Computed values

| Crystal | Symmetry | Case | Functional | Work function [eV] | measured |
|---|---|---|---|---|---|
| Ti$_{2}$Zr (11$\bar{2}$1) surface | P6/mmm | - | r²SCAN+rVV10 | 3.51 | - |
| CuNi$_{6}$Zr$_{2}$ (001) surface | C2/m | nonmagnetic calculation | r²SCAN | 4.84 | - |
| Zr4Al3 | P6/mmm | (11-22) surface | r²SCAN | 3.68 | - |
| Ce$_{2}$BaO$_{4}$ (302) surface | Pnma | - | r²SCAN | 2.59 | - |
| Zr$_{2}$Y$_{3}$Sb$_{3}$ (0001) surface | P6$_{3}$/mcm | - | r²SCAN+rVV10 | 3.06 | - |
| BeMo (111) surface | Cmcm | - | r²SCAN | 4.81 | - |
| Ga$_{2}$CuPt$_{2}$Tb (100) surface | Cmmm | - | r²SCAN | 4.30 | - |
| rock-salt TaC (100) surface | Fm$\bar{3}$m | - | r²SCAN | 3.60 | TaC (Fm-3m): work function 3.8 eV |
| AgPd$_{8}$ (301) surface | I4/mmm | - | r²SCAN | 5.13 | - |
| AlCoSi (100) surface | P2$_{1}$/m | nonmagnetic calculation | r²SCAN | 4.55 | - |
| ZrSb (10$\bar{1}$0) surface | P6$_{3}$/mmc | - | r²SCAN | 4.15 | - |
| Zr$_{8}$C$_{2}$N$_{3}$ (310) surface | C2/m | - | r²SCAN | 3.32 | - |
| Pt5SnSi | P4/mmm | (112) surface | r²SCAN | 5.22 | - |
| Ni$_{5}$Si$_{2}$ (312) surface | P4/mmm | nonmagnetic calculation | r²SCAN | 4.73 | - |
| TaNi3Pt4 | I4/mmm | (112) surface | r²SCAN | 4.87 | - |
| LaIr2As2 | P4/nmm | (111) surface | r²SCAN+rVV10 | 4.26 | - |
| Ba3CuAu2 | Pnma | (201) surface | r²SCAN+rVV10 | 2.78 | - |
| U$_{2}$C$_{2}$Se (100) surface | C2/c | - | r²SCAN+rVV10 | 4.86 | - |
| HfZr4O | C2/c | (71-1) surface | r²SCAN+rVV10 | 3.45 | - |
| V2CrRe | Fm-3m | (110) surface | r²SCAN | 4.71 | - |
| Pd$_{3}$CaAs$_{2}$ (11$\bar{3}$) surface | C2/m | - | r²SCAN | 4.38 | - |
| Mg5NbRh6 | P-3m1 | (12-34) surface | r²SCAN | 3.92 | - |
| ScGe$_{2}$ (130) surface | Cmcm | - | r²SCAN | 4.18 | - |
| DyMn2Si2 (dysprosium manganese silicide) | I4/mmm, #139 | (116) slab | r²SCAN | 3.77 | - |